DFT results

Compound & Space group & Case & Theory & Remark & Surface energy [J/m2] & observed \\
\hline
CuNi₃(111) slab & Pm3̄m & 8.1 Å film & DFT (r2SCAN) & doubtful: it includes the strain energy of another functional's geometry & 2.01 & - \\
TiNbRu2 & P4/mmm & (110) surface, 8.6 Å film & RPBE & doubtful: it includes the strain energy of another functional's geometry & 2.07 & - \\
NbMn(010) slab & Cmmm & 8.9 Å film & DFT-LDA & doubtful: it includes the strain energy of another functional's geometry & 2.52 & - \\
Al3Sn & I4/mmm & (100) surface, 6.4 Å film & DFT (r2SCAN) & doubtful: it includes the strain energy of another functional's geometry & 0.60 & - \\
MnZnF₂Cl₂(100) slab & Cmmm & 6.8 Å film & DFT (PBEsol) & - & 0.19 & - \\
fct CoPt(110) slab & - & 3.8 Å film & rVV10 & doubtful: it includes the strain energy of another functional's geometry & 2.24 & - \\
FeB-type YNi & Pnma & (010) surface, 8.2 Å film & DFT (PBE) & doubtful: it includes the strain energy of another functional's geometry & 1.27 & - \\
Al₂O₃(112̄0) slab & R3m & 7.6 Å film & rigid-ion Morse (force field) & - & 2.50 & Al2O3 (phase not stated): mean surface energy = 0.905 J/m² (polycrystal) \\
anti-NiAs-type NbN(101̄0) slab & - & 10.1 Å film & WC & doubtful: it includes the strain energy of another functional's geometry & 2.35 & - \\
B1 SrTe(110) slab & - & 11.9 Å film & DFT (PBE) & - & 0.58 & - \\
Ni₂Ge(112̄0) slab & P6₃/mmc & 6.0 Å film & revPBE & - & 1.37 & - \\
AuCu3-type MgPd₃(111) slab & - & 9.0 Å film & EAM (force field) & - & 1.02 & - \\